r2SCAN gives MgZnO2 (Pmc21) with Hf on 6.25% of the Mg sites (1.3×10²¹ cm⁻³) (ordered alloy, periodic array of neutral dopants, at the undoped r2SCAN lattice, no spin-orbit coupling) (remark: not checked against measurements) an EF − EC (rigid-band approximation, undoped host at the same electron concentration) of 1.563 eV and a Fermi-level density of states N(EF) for the same number of electrons in rigid host bands of 3.4e+21 per eV per cm³. harmonic transition-state theory on RPBE//rev-vdW-DF2 gives the elementary step Ir(cyclo[CCHCHCHCH])(CO)2(ads) → Ir(CO)2(ads) + cyclo[CCHCHCHCH](ads) on the Ir(100) surface a log10(k_rev/s⁻¹) at 300 °C, per site at unit coverages of 8.9. LAK on r²SCAN geometries gives an O atom (bonded to 3 Ga; 2.60 Å from the defect) at interstitial H (charge -1; as H on metal; nearest metals Zn at 1.7 Å, Ga at 1.7 Å, Ga at 3.2 Å, Ga at 3.3 Å and Ga at 3.4 Å) in amorphous gallium-zinc oxide (2:1 Ga:Zn) (remark: such values missed their lab check; a learned potential made the glass; usually not the lowest form at this charge; includes a lasting rearrangement of the glass) a C_Q(¹⁷O) of 5.41 MHz. rev-vdW-DF2//r²SCAN+rVV10 gives the etch step *RuO3 + *Cl → RuO3Cl(g) (the Ru is an adatom, and takes Cl from the terrace) on Ru(10-10) bearing 1.1 terrace Cl per nm² (0.92 nm² cell) (remark: not checked against measurements; its electronic state is in doubt; r2SCAN+rVV10's magnetism here may be an artefact) an E_rxn to the adsorbed product state of 0.15 eV. HSE06 ΔSCF on r²SCAN geometries gives As on the Te site next to a missing Te atom in sphalerite-type CdTe (charge +1, atom: As with 4 Cd at 2.54 to 2.61 Å, part of the defect) (remark: such values missed their lab check) an As 3d binding energy minus that of arsenic substituting for tellurium in charge state -1 of 0.61 eV. HSE06 gives Al on the Y site next to a missing O atom in C-type Y2O3 (charge +1, spin 1/2, on the Y site with 6 O at a mean 2.28 Å, about C1 symmetry, nucleus: O with 4 Y at 2.20 to 2.36 Å, 6.09 Å from the atom with the most spin) a principal component of A(¹⁷O) with the smallest absolute value of -8.78 MHz, an intermediate-magnitude principal value of the ¹⁷O hyperfine tensor of -8.82 MHz, a largest-magnitude principal value of the ¹⁷O hyperfine tensor of -13.0 MHz and a core spin-polarisation contribution to A_iso(¹⁷O) of 0.93 MHz. B3LYP-D4/C-PCM with no outer waters predicts that [Sr(C3H2O4)(H2O)7] in aqueous solution (square antiprismatic, singlet, ligand bound by 1 carboxyl O; ligand, in any protonation state: malonate) has a Sr–O coordination distance for the bound carboxyl group of 2.547 Å, a shortest Sr–O(aqua) bond length of 2.625 Å and a longest Sr–O(H2O) bond of 2.663 Å. ωB97M-V//ωB97X-D3(BJ) predicts that GaF3 + SiH(CH3)3 → GaHF2 + SiF(CH3)3 (gas-phase ligand exchange) has an Eckart tunneling correction factor for the highest transition state at 100 °C of 1, an Eckart tunneling correction factor for the highest transition state at 200 °C of 1, an Eckart tunneling correction factor for the highest transition state at 300 °C of 1 and an Eckart tunneling correction factor for the highest transition state at 400 °C of 1.